First-principles data

We ran r2SCAN on Re on Si's site in zinc-blende GeSi (F-43m) (ordered model, charge -1) and found that its Re off-centering distance d<sub>off</sub> is 0.00 angstrom.